| Compound | Space group | Case | Functional | Remark | Result |
|---|---|---|---|---|---|
| TlSbTeO6 | P312 | neutral O vacancy, 27-atom cell, from the pure elements | GGA-PBEsol | - | ΔE_f 2.55 eV |
| rhombohedral S6SnTiV | R3 | 2D sheet, 2-layer-thick film | r²SCAN+D3(BJ) | - | mean nearest-neighbour distance 2.342 angstrom; height difference Δz between the highest and lowest atoms 8.440 angstrom; mean interlayer spacing ⟨d⟩ 5.658 angstrom |
| tetragonal Pt2ScSi2 | P4/nmm | - | GGA-PBEsol | - | average volume per atom 15.9 Å³/atom |
| rhombohedral AsSn2Te | R-3m | Se(Te), substitution level 1/7 | PET-MAD-S 1.6 (machine-learned potential) | - | substitution energy -0.19 eV |
| tetragonal CdCu2GeSe4 | - | Ca(Cu), substitution level 1/8 | HSE | - | calculated energy of the lowest unoccupied state relative to the highest occupied state 0.000 eV |
| Co2NiAl3 | P4/mmm | - | SCAN | - | N(E) within ~0.4 eV of E_F 0.514 states/eV per atom |
| tetragonal Au4Pt | I4/m | - | HSE | - | N(E) within ~0.4 eV of E_F 0.264 states/eV per atom |
| cubic BNi6Sc2 | Fm-3m | Al(B), substitution level 1/4 | r²SCAN | doubtful: the average over energy may be far from the value at the Fermi level itself, and can even change the other way | N(E) within ~0.4 eV of E_F 0.497 states/eV per atom |
| CaLu2O4 | Cmcm | Sb substituting for Ca, 1 in 4 | r²SCAN+rVV10 | - | calculated widest DOS gap near the Fermi level E_F 2.065 eV; calculated energy of the lowest unoccupied state relative to the highest occupied state 1.094 eV |
| orthorhombic B2C3Tb2 | Cmmm | - | PET-OMat-S (machine-learned potential) | - | E_f -0.35 eV per atom |
| SrGa4O7 | C2/c | Zn substituting for Ga (site 1 of 2), 1 in 8 | HSE | doubtful: it includes the strain energy of another functional's geometry | substitution energy 3.63 eV |
| Fe5Al8 | I-43m | Tl substituting for Al (12-fold site), 1 in 16 | MACE-MPA-0 (machine-learned potential) | - | substitution energy 2.53 eV |
| monoclinic Ge2IrPt | P21/m | - | v2-sregTM | - | N(E) within ~0.2 eV of E_F 0.159 states/eV per atom |
| rhombohedral Cl6NaTc | R-3m | - | GGA-PBEsol | - | average volume per atom 29.1 Å³/atom |
| tetragonal Ga3NbTi4 (101) surface | I4/mcm | d_slab = 6.7 Å | GGA-PBEsol | - | surface energy σ 2.09 J/m2 |
| cubic AlFe3 | Fm-3m | Ru(Fe) (next to 8 Fe), substitution level 1/24 | GGA-PBEsol | - | substitution energy 0.69 eV |
| InGaAl3Sb5 | Imm2 | (010) surface, 6.6 Å film | DFT-LDA | - | electron affinity 4.88 eV |
| orthorhombic C2CrU | Pnma | - | SOGGA | - | N(E) within ~0.4 eV of E_F 1.017 states/eV per atom |
| CoIr3 | - | (100) surface slab, thickness: approx. 8 Å | r²SCAN | doubtful | work function φ 5.22 eV |
| tetragonal Au2GaSrZn (100) surface | I-4m2 | d_slab = 12.9 Å | TASK | - | N(E) within ~0.2 eV of E_F 0.374 states/eV per atom |
| monoclinic GaPt2Zr2 (100) surface | C2/c | d_slab = 8.8 Å | r²SCAN | - | N(E) within ~0.2 eV of E_F 0.619 states/eV per atom |
| cubic BiInSn | F-43m | Tl(In), substitution level 1/8 | SG4 | - | N(E) within ~0.4 eV of E_F 0.406 states/eV per atom |
| cubic CuF6KNaRb | F-43m | - | r²SCAN+SOC | - | largest local spin magnetic moment μ_spin 1.146 μ_B; highest atom-resolved orbital moment m_L in absolute value 0.071 μ_B |
| RbInBiH | R3m | Sb substituting for Bi, 1 in 8 | vdW-DF2 | - | calculated energy of the lowest unoccupied state relative to the highest occupied state 0.000 eV |